Calculated properties

At the r2SCAN level, Al_Ga+H near the a-SiO2/a-InGaZnO4 interface (model 2) (z = 4.1 Å into amorphous InGaZnO4, with z = 0 at interface 1) (remark: one site in one model; shallow levels aren't counted) shows a charge state stable throughout the band gap of amorphous InGaZnO4 of 1 e. According to TASK, C substituting for O near the a-Al2O3/a-InGaZnO4 interface (z = 6.3 Å into amorphous InGaZnO4, with z = 0 at interface 2) (remark: one site in one model; shallow levels aren't counted; includes a wider rearrangement of the stack) has a charge state stable throughout the band gap of amorphous InGaZnO4 of 4 e.